Calculated properties

ordered AlAs₀.₅Sb₀.₅ (P3m1), (112̄0) surface plane, 8.4 Å film by PBEsol -> E_vac − E_VBM 5.19 eV
corundum-type indium sulfide, (0001) surface plane, 8.9 Å film by HSE06@PBE -> E_vac − E_VBM 7.48 eV
InBAlAs3 (Imm2), (100) surface, 3.8 Å film by revPBE+D3(BJ) -> E_vac − E_VBM 4.44 eV
γ-HAlO₂ (Cmc2₁), isolated sheet, 2 layers by PBE+D3(BJ) -> E_vac − E_VBM 5.72 eV